compound	space group	system	theory	remark	E_f [eV]
Al₃AsSb₂	P4̄m2	neutral vacant Sb site (Va_Sb) (site 3 of 3), vs. pure elements, 24 atoms/cell	GGA-PBE	-	3.26
ThRu₂	I4₁/amd	neutral Th-on-Ru antisite defect (Th_Ru), in-plane strain: +1% biaxial, plane: (001), cell size: 24 atoms, μ_Th at the Th-rich limit	PET-OMat-S (machine-learned potential)	-	0.40
ordered LiAg₂Sn₀.₅Ge₀.₅	R3̄m	neutral Ag-on-Ge antisite defect (Ag_Ge), vs. pure elements, 32 atoms/cell	GGA-PBEsol	doubtful	0.14
Ti₂Co₃Al₃	P4̄m2	neutral vacant Ti site (Va_Ti) (next to 8 Al and 4 Co), vs. pure elements, 32 atoms/cell	PET-OMAD-S (machine-learned potential)	-	1.54
MoVSTe₃	P3m1	neutral vacant Mo site (Va_Mo), vs. pure elements, 24 atoms/cell	PET-OMat-S (machine-learned potential)	doubtful: it includes the strain energy of another functional's geometry	2.63
CuAlSSe	Cm	neutral Se-on-S antisite defect (Se_S), -2.25% biaxial epitaxial strain on (112̄0) (ordered-phase indexing), 36-atom simulation cell, elemental phases as reference	PET-MAD-S 1.6 (machine-learned potential)	-	0.55
GeSi₂N₄	Imma	neutral vacant Si site (Va_Si) (4-fold site), vs. pure elements, 56 atoms/cell	r2SCAN+D3(BJ)	-	11.20
MnRh2O4	Fd-3m	neutral Rh-on-Mn antisite, 28-atom cell, from the pure elements	r²SCAN	-	3.87
thortveitite-type Y₂Si₂O₇	-	neutral Y self-interstitial (Yᵢ), vs. pure elements, 33 atoms/cell	r2SCAN+D3(BJ)	doubtful: it includes the strain energy of another functional's geometry	3.43
TiMoAlC	P6̄m2	neutral Al-on-Mo antisite defect (Al_Mo), vs. pure elements, 32 atoms/cell	PET-OMat-S (machine-learned potential)	-	1.33
TaMoS₄	P6̄m2	neutral vacant S site (Va_S) (next to 3 Ta), vs. pure elements, 24 atoms/cell	PET-OMat-S (machine-learned potential)	doubtful: it includes the strain energy of another functional's geometry	2.58
Sc3InAlN5	R3m	neutral Al-on-Sc antisite (site 3 of 3), 30-atom cell, from the pure elements	PW91	doubtful: it includes the strain energy of another functional's geometry	2.15